compound & symmetry & case & theory & result \\
\hline
InAgTeSe & P2/m & constrained to the YAgTeSe lattice & DFT (PBEsol) & density of states within about 0.2 eV of the Fermi level 0.237 states/eV per atom \\
La4NiPt3Sn2 & Cm & +2% biaxial strain in the (010) plane, other dimensions held & DFT (PBEsol) & density of states within about 0.2 eV of the Fermi level 0.696 states/eV per atom; energy relative to the unstrained cell 11.21 meV/atom; mean in-plane stress, positive in tension 3.606 GPa \\
Ag5RhPt2 & P3m1 & on the lattice of Fe5RhPt2 & DFT (PBEsol) & density of states within about 0.2 eV of the Fermi level 0.599 states/eV per atom \\
Ba2Cu2PSbF2 & P4mm & - & PBEsol+U & density of states within about 0.2 eV of the Fermi level 0.353 states/eV per atom \\